| Crystal | Space group | Theory | Shear modulus [GPa] | E [GPa] |
|---|---|---|---|---|
| cubic As4GeSe8 | F-43m, No. 216 | r2SCAN+rVV10 | 6 | 18 |